Simulation summary

compound; space group; functional; remark; DOS within ~0.4 eV of EF [states/eV per atom]
tetragonal Ag2ZnAsS4; I-4; DFT-PBEsol; -; 0.302
trigonal Pt2SSe3; P3m1; r2SCAN+D3(BJ); doubtful: the average over energy may be far from the value at the Fermi level itself, and can even change the other way; 0.164